The ligand transfer F* + AlCl3 → Cl* + AlFCl2, which hands Cl to a top Al atom (originally bonded to 5 F) on 5-fold site of α-AlF₃(011̄2) (periodic surface cell, 1.92 nm² in area) was studied in RPBE//r²SCAN+rVV10 (remark: not checked against measurements; the ligand ends on another atom), where its net reaction energy including product desorption, relative to the separated reactants equals 0.20 eV.
Within optB88-vdW//rev-vdW-DF2, the step in which adsorbed RhHF₅ and adsorbed H react to give adsorbed RhF₅ and adsorbed H₂ on Rh(111) (remark: the same calculation in rev-vdW-DF2 missed its lab check; only an estimate, as no saddle converged) is found to have a ΔE‡ from the separately adsorbed reactants of 0.57 eV.
A Cl atom (in ClMoO2; bonded to Mo) of the adsorbed product of the step O-H* + MoO2Cl2 → O-MoO2Cl* + HCl on GaAs(110) with one OH on each surface Ga atom and one H on each surface As atom (θ = 0.74 nm⁻²) was studied in r²SCAN ΔSCF on r²SCAN+rVV10 geometries (remark: its lab check passed, but had no case like this; the surface is metastable, as it has a lower form; the product may have lower forms; less sure, as electrons probably drifted into a level that the hole pulls down), where its Cl 2p3/2 XPS binding energy referred to the vacuum level of the surface before adsorption and calibrated to a single measured peak equals 204.51 eV.
Within ωB97X-D3(BJ), the gas-phase ligand exchange CuCl + Al(N(CH3)2)3 → Cu(N(CH3)2) + Al(N(CH3)2)2Cl is found to have a newly formed Cu–N bond distance in product 1 of 1.83 Å, a Mayer bond order of the new Cu-N bond in the first product of 0.94, a Hirshfeld charge of Cu in the first product of 0.36 e, a length of the newly formed Al–Cl bond in the second product of 2.10 Å, a Mayer bond order (MBO) of the newly formed Al–Cl bond in the second product of 1.13 and a q(Al) (Hirshfeld, second product) of 0.57 e.
An O atom (neighbours Zn at 1.86 Å (which has 3 O), Ga at 1.87 Å (4 O), Ga at 1.91 Å (4 O); 2.46 Å from the defect) at an O vacancy (charge 0; the missing O was bonded to 2 Ga and 2 Zn; nearest metals Ga at 1.4 Å, Zn at 1.6 Å, Zn at 2.3 Å, Ga at 2.4 Å and Zn at 3.5 Å) in amorphous InGaZnO₄ (1 eV smearing, energy calibration from the experimental ZnO peak position) was studied in r²SCAN with half a core hole (remark: not checked against measurements; a learned potential made the glass), where its O K-edge XAS peak cross-section (1st of 3 peaks) equals 1.16 Mb, its O K-edge absorption cross section at the 2nd of 3 peaks equals 0.77 Mb and its peak absorption cross section σ_peak at the oxygen K edge (3rd peak out of 3) equals 0.53 Mb.
an O vacancy near the interface of amorphous Al2O3 on amorphous In3GaZn2O8 (1.4 Å into the amorphous In3GaZn2O8 from interface 2, at a site bonded to 1 Ga + 2 In + 1 Zn) was studied in HISS (remark: one site in one model; not converged with the cell's size; a lower structure may be missing; the same calculation in HSE06 missed its lab check), where its defect effective U parameter centered on charge state +1 equals -0.84 eV.
Within vdW-DF2, C₂F₆(ads) on clean Cu(111) (coverage 1.14 × 10¹⁴ cm⁻², molecular state) (remark: the same calculation in r2SCAN+rVV10 missed its lab check) is found to have an adsorption energy (negative if bound) of -0.20 eV.
Gd on In's site in zinc-blende InP (space group F-43m) (neutral) was studied in r²SCAN, where its Gd displacement from the ideal lattice site equals 0.01 Å.
interstitial H in amorphous In-Ga-Zn oxide (In:Ga:Zn = 2:1:3) (mean over sites) was studied in HSE06 (remark: a learned potential made the glass; probably too shallow; leaves out levels buried in the valence band, so may be too shallow), where its occupied Kohn-Sham level of H relative to the CBM, charge state -1 equals -1.76 eV.
HfCl4 adsorbed on a full inhibitor layer of (dimethylamino)trimethylsilane (bound by SiMe3(NMe2) + H* → SiC3H9* + C2H7N; 2.8 per nm²), less one molecule per cell, on non-crystalline SiO₂ with 4.1 surface OH groups per square nanometer (A = 1.45 nm², P = 10 Pa) was studied in transition-state theory on optB88-vdW//r²SCAN+rVV10 (remark: not checked against measurements; one patch of a glass that a learned potential made; the slab has a lower form; with estimated vibrations), where its log10 of the equilibrium fractional coverage by the intact molecule at 250 °C, ignoring reactions equals -4.0.
the reaction Ru(EtCp)(dmpd)* → Ru(EtCp)* + dmpd* on Ru(0001) precovered with 1.3 dmpd per nm² (1.59 nm² cell, dmpd: 2,4-dimethylpentadienyl) was studied in r²SCAN+rVV10//rev-vdW-DF2 (remark: the same calculation in rev-vdW-DF2 missed its lab check on clean surfaces' barriers; only an estimate, as no saddle converged; it binds differently on the clean surface; the clean surface's value is doubtful), where its coverage-induced shift of the transition-state energy from its clean-surface value, both relative to the gas phase equals 0.69 eV.
A complex of a vacant silicon site and a nitrogen-for-carbon substitution in 4H-carborundum (ground-state structure at each charge state q) was studied in HSE06 (remark: not checked against measurements), where its relaxation volume ΔV_rel of the -1 charge state, Fermi energy at the valence band edge equals 0.2 Å3, its charge-state -1 relaxation volume, Fermi level pinned to the conduction band edge equals -0.2 Å3, its dE_f/dε_∥ ((001) biaxial strain, tension positive, charge state -1, E_F = E_VBM) equals -7 meV/%, its lowest slope of formation energy vs. tensile strain among defect orientations, uniaxial stress along [100], charge -1, Fermi level at the valence band maximum equals -27 meV/% and its maximum strain derivative of the defect formation energy over orientations, uniaxial tension along [100], charge state -1, Fermi level at the VBM equals 45 meV/%.
Within PBEsol, substitutional P on the Mo site at the 1/2⟨111⟩ screw dislocation in molybdenum (Mo) (space group #229) (b = 1/2⟨111⟩, line direction ⟨111⟩, defect spacing of 8.1 Å along the line) is found to have a nearest-neighbor distance of P in the bulk of 2.69 Å and a Löwdin charge of P in the bulk of -0.19 e.
Ne/h-BN (one atom on a free-standing monolayer with a single B vacancy) (transition-state structure for through-plane transport) was studied in RPBE-D3(0) on r²SCAN+rVV10 geometries, where its total spin magnetic moment equals 1 μ_B, its size of the largest atomic moment that opposes the main one (in its PAW sphere) equals 0.61 μB and its size of the largest atomic moment (in its PAW sphere) equals 0.62 μB.
Within r²SCAN+rVV10//rev-vdW-DF2, MoO₂I₂ adsorbed on the Si-terminated (101̄1) surface of hexagonal MoSi₂ (remark: the same calculation in rev-vdW-DF2 missed its lab check on binding energies) is found to have a ΔG_ads (harmonic approximation, 200 °C, 10 Pa) of -2.58 eV, a ΔG_ads (harmonic approximation, 300 °C, 10 Pa) of -2.28 eV and a ΔG_ads (harmonic approximation, 400 °C, 10 Pa) of -1.98 eV.
the formation of Si(OH)₂(CH₂Cl)(OP(O)(OH)₂) and SiH₃(OH) from H₃PO₄ and Si(OH)₂(CH₂Cl)(OSiH₃) in water (1 molar in pure water, molecules treated as undissociated, explicit solvent omitted) was studied in DLPNO-CCSD(T)/CBS//B3LYP-D4 plus ωB97M-V/SMD solvation (remark: checked against only a few measurements), where its Gibbs free energy change for the reaction at 25 °C equals 12.4 kJ/mol.
An O atom (bonded to 2 Hf at 2.05 to 2.07 Å and 1 Ti at 2.13 Å; 2.4 Å from the defect's centre; 2.1 Å into the amorphous HfO2 from the electrode's outer plane) at interstitial O (1.5 Å into the amorphous HfO2 from the electrode's outer plane) in a stack of amorphous HfO₂ film with TiN(001) top and bottom electrodes and 5.2 × 10¹⁴ cm⁻² of extra oxygen was studied in r²SCAN ΔSCF (remark: atoms' shifts narrowly missed their lab check; one small model of the interface; the stack has a lower, rebuilt form; includes a wider rearrangement of the stack; atoms move off their sites; the shift's zero is unsure by a few tenths of an eV), where its O 1s XPS chemical shift from the mean binding energy 3–5.5 Å from the metal electrode in defect-free amorphous HfO₂ equals -0.51 eV.
Within r²SCAN on r²SCAN+rVV10 geometries, 2H-MoSe2 (P63/mmc) with V on 12.5% of the Mo sites (2.0×10²¹ cm⁻³) (bulk layered crystal, periodic array of neutral dopants, at the undoped r2SCAN+rVV10 lattice, no spin-orbit coupling) (remark: the same calculation in HSE06 missed its lab check) is found to have a theoretical band gap change of the undoped host at the same hole concentration in a jellium background of 0.016 eV.
An H atom (neighbours In at 1.71 Å (which has 3 O), In at 2.25 Å (5 O), In at 2.45 Å (5 O); nearest O at 2.37 and 2.60 Å) at an O vacancy holding one H (charge +1; as H on metal; the missing O was bonded to 4 In; nearest metals In at 1.9 Å, In at 2.3 Å, In at 2.3 Å, In at 2.4 Å and In at 3.8 Å) in amorphous multicomponent oxide with In, Ga and Zn cations in a mole ratio of 5:1:6 was studied in HSE06 on r²SCAN geometries (remark: such values missed their lab check, which had only other elements; a learned potential made the glass), where its ²H quadrupole coupling constant C_Q equals 0.064 MHz and its asymmetry parameter of the nuclear quadrupole interaction equals 0.15.
Within rev-vdW-DF2, a ferromagnetic Co(0001) slab with one Pt-for-Co substitution 4.0 Å below the surface (remark: this method missed its lab check on pure metals) is found to have a Pt_Co defect formation energy (μ_Pt from solid Pt, μ_Co from ferromagnetic bulk Co) of -0.08 eV.
Within r²SCAN+rVV10, wz-AlN with Hf and compensating vacancies on 6.25% and 2.08% of the cation lattice sites, respectively ((0001) film, ε_xx = ε_yy = 0%, single SQS cell (Al₄₄Hf₃N₄₈)) (remark: not checked against measurements) is found to have an open-circuit LA velocity along c, v_L^D of 9.62 km s⁻¹.
Within r²SCAN+rVV10, a freestanding (111)-oriented HfO₂ thin film 3 cation layers thick, cut from the ferroelectric orthorhombic Pca2_1 phase (polar axis [001], substitutions of 2 F for one O, 4 per side per 45 Å², surfaces named by the polarization before relaxation) (remark: not checked against measurements; the film left that phase as it relaxed, and what it became depends on the search) is found to have a ⟨d_M–O⟩ for μ_3-O at the negative polar surface of 2.06 Å and an average Bader charge of 3-fold cation-coordinated oxygen at the negatively polarized surface of -1.25 e.
An O atom (bonded to 1 H at 0.96 Å and 2 Hf at 2.10 to 2.15 Å; bonded to the added H; 0.5 Å into the monoclinic HfO2 from the interface) at interstitial H (charge +1; 0.4 Å into the amorphous SiO2 from the interface) in a stack of monoclinic HfO2(001) on amorphous SiO2 was studied in HSE06 ΔSCF (remark: atoms' shifts narrowly missed their lab check; one small model of the interface), where its ΔBE of O 1s (reference: mean line inside monoclinic HfO₂, defect absent) equals 2.08 eV.
Within binary-encounter-Bethe (BEB) theory on Hartree-Fock orbitals with an ωB97M-V threshold, gaseous GeMe3(OPh) (name: trimethyl(phenoxy)germane) (remark: not checked against measurements) is found to have a k_ion (Maxwellian electrons, k_BT = 2 eV) of 7.9e-16 m³/s, a k_ion (Maxwellian electrons, k_BT = 3 eV) of 5.5e-15 m³/s, a k_ion (Maxwellian electrons, k_BT = 5 eV) of 3.3e-14 m³/s and a k_ion (Maxwellian electrons, k_BT = 10 eV) of 1.7e-13 m³/s.
the gas-phase reaction e + Mg(NCO)₂ → NCO⁺ + Mg(NCO) + 2e was studied in CCSD(T)//ωB97X-D3(BJ) (remark: not checked against measurements), where its thermochemical threshold at 0 K equals 16.50 eV.
Within LAK on r²SCAN geometries, an In atom (neighbours O at 2.05, 2.14, 2.16 and 2.25 Å; nearest metal In at 3.38 Å; 1.98 Å from the defect) at an O vacancy (charge +1; the missing O was bonded to 2 In and 1 Ga; nearest metals In at 1.9 Å, In at 2.0 Å, Ga at 2.8 Å, In at 3.2 Å and In at 4.0 Å) in amorphous multicomponent oxide with In, Ga and Zn cations in a mole ratio of 4:1:1 (remark: a learned potential made the glass; it may ionize in a larger cell; this form is never the stable one in HSE06) is found to have a s-channel spin population in the atom's projector augmented-wave sphere of 0.055 electrons, an atomic p spin population (PAW sphere) of 0.051 electrons and a d-orbital spin population in the atom's PAW sphere of 0.007 electrons.
Within HSE06 on r²SCAN geometries, an H atom (neighbours Ga at 1.56 Å (which has 3 O), Zn at 1.93 Å (4 O); nearest O at 2.23 and 2.34 Å) at interstitial H (charge -1; as H on metal; nearest metals Ga at 1.6 Å, Zn at 1.9 Å, Zn at 2.3 Å, In at 3.0 Å and Zn at 3.2 Å) in amorphous multicomponent oxide with In, Ga and Zn cations in a mole ratio of 1:1:2 (remark: such values missed their lab check, which had only other elements; a learned potential made the glass; usually not the lowest form at this charge; includes a lasting rearrangement of the glass) is found to have a ²H quadrupole coupling constant C_Q of 0.087 MHz and an asymmetry parameter of the nuclear quadrupole interaction of 0.07.
an isolated system of one neutral magnesium atom and one neutral aluminum atom (lowest potential curve found, separated-atom asymptote set to zero) was studied in scalar-relativistic ωB97M-V (remark: not checked against measurements), where its interatomic potential energy U(r) at r = 1.4 Å equals 12.98 eV, its interatomic potential energy U(r) at r = 1.5 Å equals 9.947 eV, its interatomic potential energy U(r) at r = 1.6 Å equals 7.600 eV, its interatomic potential energy U(r) at r = 1.8 Å equals 4.391 eV, its interatomic potential energy U(r) at r = 2 Å equals 2.217 eV and its interatomic potential energy U(r) at r = 2.2 Å equals 0.927 eV.
Within r²SCAN-D4//ωB97X-D3(BJ), the gas-phase dissociation SnMe3 → SnMe2 + CH3 (remark: not checked against measurements) is found to have a bond strength (BDE, 0 K) of 1.61 eV.
Within r²SCAN on r²SCAN+rVV10 geometries, an Al_Hf + V_O complex at the (010)-plane 180° domain wall in Pca2₁ orthorhombic Hf₀.₅Zr₀.₅O₂ (polar layers in register with no change of tetragonal pattern, alternating cation planes normal to c, complex with q = +1 at (0, 0, 0) and (0.25, -0.25, -0.25) referred to the non-polar parent cell, O site in 3-fold coordination, domain boundary area of 53 Å² per complex, boundary moving while oxygen ions remain in their cation tetrahedra) (remark: not checked against measurements; the wall slides freely from some places; uncorrected for its images' field, which can attract the wall) is found to have an overall activation energy for the domain wall to cross the defect, easier direction of 0.473 eV and a maximum cumulative energy rise as the domain wall passes the defect, harder direction of 0.607 eV.
interstitially incorporated Sn in amorphous TiN (seeded in the largest open-volume sites and relaxed, site-averaged) was studied in r²SCAN (remark: a learned potential made the glass), where its Bader effective charge of Sn at the easiest hop's saddle, positive for electron loss equals 0.13 e, its Sn Bader volume in the transition state for the lowest-barrier migration hop equals 22.6 Å3, its magnetic moment of Sn at the saddle point of the jump with the lowest migration barrier equals 0.0 μ_B and its Sn nearest-neighbor distance in the transition state of the easiest hop equals 2.17 Å.
Within r²SCAN+rVV10, zinc blende AlN with Nd on 8.33% of the cation sites (stress-free, one quasi-random Al44Nd4N48 cell) is found to have a volume per cation site of 22.08 Å3.